| Formula | Case | Method | Remark | Fermi level position above the Al0.25Ga0.75N VBM where the stable charge state changes between +2 and 0 [eV] |
|---|---|---|---|---|
| O on N's site with added H near the interface of Si3N4 on the polar faces of Al0.25Ga0.75N | Al0.25Ga0.75N side of interface 1 with Si3N4 (Al0.25Ga0.75N(0001), metal polarity), distance 4.1 Å | HSE06 hybrid DFT | one site in one model; the passivant doesn't stay bonded at the defect; its depth differs with its charge; this method missed its lab check | 2.18 |